Crystal	Space group	System	Theory	Remark	Surface energy γ [J/m2]
1T-TiTe2	P-3m1	(0001) surface	r²SCAN+D4	-	0.15
chromium tin oxide (CrSn15O32)	Fmmm	(211) slab	DFT (r2SCAN)	-	1.68
RbFe2P2	I4/mmm	(001) surface	DFT (r2SCAN)	may be polar	0.78
aluminum germanide (AlGe)	Pbca	(010) slab	DFT (r2SCAN)	-	0.84
W3Cr5 intermetallic	Amm2	(100) slab	DFT (r2SCAN)	-	2.88
L21 AlVNi2(111) surface	-	non-spin-polarized	DFT (r2SCAN)	-	2.31
In4CdP4S(11-20) surface	R3m	-	DFT (r2SCAN)	-	0.67
Cu5Au6 intermetallic	Immm	(112) slab	DFT (r2SCAN)	-	1.15
vanadium aluminum carbide (V3Al2C)	P4132	(211) slab	DFT (r2SCAN)	-	2.58
zinc beryllium oxide (ZnBeO2)	I-42d	(103) slab	DFT (r2SCAN)	-	1.60
yttrium tin antimonide (Y2SnSb)	Cmcm	(111) slab	r²SCAN+rVV10	-	0.85
ErZnAsO	P4/nmm	(102) surface	r²SCAN+rVV10	-	0.96
IrPS(100) surface	P213	-	DFT (r2SCAN)	-	1.67
MgPd2Cu intermetallic	I4/mmm	(100) slab	DFT (r2SCAN)	-	1.44
tungsten molybdenum silicide (W2Mo3Si3)	Ibam	(121) slab	DFT (r2SCAN)	-	2.49
barium copper hafnium selenide (Ba2Cu2HfSe5)	C2/m	(10-1) slab	DFT (r2SCAN)	-	0.28
copper cadmium aluminum sulfide (CuCd2AlS4)	Cm	(31-1) slab	DFT (r2SCAN)	-	0.45
NaMn7O12	Im-3	(310) surface	DFT (r2SCAN)	-	1.21
copper indium selenide (CuIn2Se4)	I-4	(121) slab	r²SCAN+rVV10	-	0.51
Ca2CN2F2(01-11) surface	P-3m1	-	DFT (r2SCAN)	-	0.47
LaPt5 intermetallic	P6/mmm	(30-31) slab	DFT (r2SCAN)	-	1.68
Zr2Zn2In	P4/mbm	(210) surface	DFT (r2SCAN)	-	1.53
SrLa4Pt4 intermetallic	I4/m	(110) slab	DFT (r2SCAN)	-	0.71
antifluorite magnesium silicide(110) surface	-	-	DFT (r2SCAN)	-	0.86